* ordered LiBa0.5Ca0.5P (P-3m1, #164), Cs atom occupying a Ba lattice site, 1 of 4 replaced: PBEsol substitution energy 2.4 eV